First-principles data

tetragonal Mg₄IrCu in I422, tetragonal
functional: DFT (PBEsol)
bulk modulus B: 72 GPa

tetragonal BaMnCoP₂ in I4̄m2, tetragonal
functional: PET-OMat-S (machine-learned potential)
ΔHf: -0.85 eV/atom